DFT results

amorphous SiO2 with 1.4 free OH per nm², etch step (*O)3Si(OH) + HF(g) → (*O)2SiF(OH) + *OH (HF breaking the Si-O back bond), at the Si that starts bonded to O at 1.62, O at 1.63, O at 1.65 and O at 1.66 Å, whose 1.66 Å bond breaks, 1.45 nm² cell; HSE06-D3(BJ)//r2SCAN+rVV10 with a ωB97M-V cluster correction (remark: r2SCAN+rVV10 missed its lab check on barriers; one patch of a glass that a learned potential made; one site of one small amorphous model; the surface is metastable, as it has a lower form); activation barrier (from the adsorbed state) 0.80 eV; transition-state energy (relative to the separated reactants) 0.44 eV; reverse barrier 2.37 eV
hydrogen-terminated Si(111) surface, reaction Si2H6(g) + H* → SiH3* + SiH4(g) (exchange with a surface group; the molecule's Si atom gives one of its own H atoms to the leaving group, and takes the surface's) at a surface Si atom, 1.15 nm² surface cell; ωB97M-V//r2SCAN+rVV10 with a CCSD(T) cluster correction (remark: not checked against measurements; a higher saddle may lie on the way); activation barrier (from the adsorbed state) 1.83 eV; transition-state energy (relative to the separated reactants) 1.57 eV; reverse barrier (from the adsorbed products) 2.11 eV; overall barrier (largest rise from any state to a later one, desorption included) 1.83 eV